DFT-LDA run on ordered Sc0.5In0.25Al0.25N in Cm finished: theoretical Eg = 1.24 eV